Computed values

We ran rev-vdW-DF2 + harmonic transition-state theory on outward F diffusion at CoAl(110) (Al/Co termination) (1.5 F atoms/nm², from the most stable subsurface site within 2.15 Å of the surface to the most stable surface site) (remark: not checked against measurements) and found that its log₁₀[k(200 °C)/s⁻¹] is 12.7, its log₁₀[k(300 °C)/s⁻¹] is 12.7 and its log₁₀[k(400 °C)/s⁻¹] is 12.8.
When inward diffusion of O at the Al-terminated γ-TiAl(110) surface (indices of the four-atom cell, 1.5 O atoms/nm², from its most stable site up to 2.15 Å deep to that 2.15 to 5 Å deep) is calculated with r²SCAN+rVV10 + harmonic transition-state theory on rescaled rev-vdW-DF2 geometries and vibrations (remark: not checked against measurements; the slab may have a lower magnetic state), the log₁₀[k(200 °C)/s⁻¹] is -3.0, the log₁₀[k(300 °C)/s⁻¹] is -0.2 and the log₁₀[k(400 °C)/s⁻¹] is 1.8.
We ran transition-state theory on r²SCAN+rVV10 on the reaction Si-O + H2S → Si-SH + H-O of one molecule with one Si-O bond in organosilicate glass (SiCOH) with CH3/Si = 2/3 (Si27C18O45H54 model) (attack on the Si of an SiO4 unit at one 1.63 Å bond chosen for a low saddle point, leaving O shared by 2 Si with a bridging angle of 126°) (remark: not checked against measurements; the glass is a bond-switching model; may be several orders of magnitude too high; no tunnelling or back reaction) and found that its decadic logarithm of the rate coefficient in s⁻¹ for a molecule in the site neighbouring the bond at 25 °C is -17.1 and its base-10 logarithm of the per-bond reaction rate in s⁻¹ under equilibrium with the gas phase (p = 1 bar, T = 25 °C) is -18.9.
We ran RPBE + harmonic transition-state theory on rescaled rev-vdW-DF2 geometries and vibrations on inward diffusive transport of nitrogen at the stepped (321)-oriented Mo surface (1.8 N/nm², most stable site at depth ≤ 2.15 Å → most stable site at 2.15–4.3 Å depth) and found that its log₁₀[k(200 °C)/s⁻¹] is 0.3, its log₁₀[k(300 °C)/s⁻¹] is 2.5 and its log₁₀[k(400 °C)/s⁻¹] is 4.1.
When the reaction Si-O + HF → Si-F + H-O of one molecule with one Si-O bond in fluorosilicate glass (SiOF) with 7% F (modelled as Si36F8O68) (at one 1.63 Å bond picked for a low transition state, with the attacked Si bonded to 4 O, and the leaving O to 2 Si at an angle of 132° to the bond) is calculated with transition-state theory on r²SCAN+rVV10 (remark: not checked against measurements; the glass is a bond-switching model; may be several orders of magnitude too high; the highest of 2 saddles; no tunnelling or back reaction), the decadic logarithm of the rate coefficient in s⁻¹ for a molecule in the site neighbouring the bond at 25 °C is -5.3 and the base-10 logarithm of the per-bond reaction rate in s⁻¹ under equilibrium with the gas phase (p = 1 bar, T = 25 °C) is -5.4.
When the gas-phase reaction AlHF2 → AlF + HF is calculated with transition-state theory on CCSD(T)//PBE0-D3(BJ) with Lindemann falloff (remark: the same calculation in ωB97M-V missed its lab check on main-group rates), the log10(k/s⁻¹) at 300 °C and 100 Pa N2 is -16.8.
We ran transition-state theory on CCSD(T)//PBE0-D3(BJ) with Lindemann falloff on the gas-phase reaction SiH3N(C(CH3)(NCH3))(CH3) → SiHN(C(CH3)(NCH3))(CH3) + H2 (remark: the same calculation in ωB97M-V missed its lab check on main-group rates) and found that its log10(k/s⁻¹) at 300 °C and 100 Pa N2 is -8.6.
We ran transition-state theory on CCSD(T)//PBE0-D3(BJ) with Lindemann falloff on the gas-phase reaction HMe-amd → CH3NC(CH3)NCH2 + H2 (HMe-amd: N,N'-dimethylacetamidine) (remark: the same calculation in ωB97M-V missed its lab check on main-group rates) and found that its log10(k/s⁻¹) at 300 °C and 100 Pa N2 is -16.1.
We ran transition-state theory on r²SCAN+rVV10 on the reaction Si-O + H2O → Si-OH + H-O of one molecule with one Si-O bond in amorphous SiO2 (low density) (attack on the Si of an SiO4 unit at one 1.63 Å bond chosen for a low saddle point, leaving O shared by 2 Si with a bridging angle of 125°) (remark: not checked against measurements; the glass is a bond-switching model; may be several orders of magnitude too high; no tunnelling or back reaction) and found that its decadic logarithm of the rate coefficient in s⁻¹ for a molecule in the site neighbouring the bond at 25 °C is -1.4 and its base-10 logarithm of the per-bond reaction rate in s⁻¹ under equilibrium with the gas phase (p = 1 bar, T = 25 °C) is -1.7.
We ran transition-state theory on r²SCAN+rVV10 on the reaction Si-O + H2O → Si-OH + H-O of one molecule with one Si-O bond in HfSiO4 with an amorphous structure (attack on Si bonded to 4 O, cleaving one 1.68 Å bond to O that bridges 2 Si at 130°, site chosen for low product energy) (remark: not checked against measurements; a learned potential made the glass; other bonds change too; the search is unsure in glasses with a metal; includes the molecule's move from another atom, where it may react more easily; no tunnelling or back reaction) and found that its decadic logarithm of the rate coefficient in s⁻¹ for a molecule in the site neighbouring the bond at 400 °C is -10.2 and its decadic logarithm of the rate coefficient in s⁻¹ for a molecule in the site neighbouring the bond at 900 °C is -0.5.
When the gas-phase reaction SiH2Br2 → SiBr2 + H2 is calculated with transition-state theory on ωB97M(2)//PBE0-D3(BJ) with Lindemann falloff (remark: the same calculation in ωB97M-V missed its lab check on main-group rates), the log10(k/s⁻¹) at 300 °C and 100 Pa N2 is -14.1.
We ran rev-vdW-DF2 + harmonic transition-state theory on outward diffusion of N at the Si-terminated C54-TiSi2(111) surface (axes a < b < c, 1.5 N atoms/nm², from its most stable site up to 2.15 Å deep to that on the surface) (remark: not checked against measurements; the clean surface is partly reconstructed) and found that its log₁₀[k(200 °C)/s⁻¹] is 7.8, its log₁₀[k(300 °C)/s⁻¹] is 8.7 and its log₁₀[k(400 °C)/s⁻¹] is 9.4.